Computed values

- orthorhombic Ge₂N₂O in #44, under biaxial strain of +2% in the (100) plane, other dimensions fixed: PBEsol mh* (harmonic average over directions) 1.298 m₀, energy relative to the unstrained structure 5.607 meV/atom, avg. in-plane stress (+ = tension) 3.523 GPa